Simulation summary

Ag$_2$N$_{11}$H$_3$ [P2$_1$/c] / r²SCAN / VB1–VB2 splitting: 0.00 eV
W$_3$Te$_2$S$_4$ [P3m1] / r2SCAN+rVV10 shifted to the HSE06 gap / refractive index at 589 nm (E ⊥ c): 4.02 / refractive index along the c axis at 589 nm: 3.36
Ir$_2$Rh$_3$ [P2$_1$/m] / r²SCAN / computed E$_g$: 0.00 eV
CaRhSb [Pnma] / r²SCAN / computed E$_g$: 0.00 eV